Simulation summary

We ran DFT (r2SCAN) on Cu2Rh5Mn (space group I4/mmm, no. 139) and found that its second-order elastic constant C11 is 320 GPa, its second-order elastic constant C12 is 167 GPa, its second-order elastic constant C13 is 180 GPa, its second-order elastic constant C33 is 264 GPa, its second-order elastic constant C44 is 135 GPa and its second-order elastic constant C66 is 121 GPa.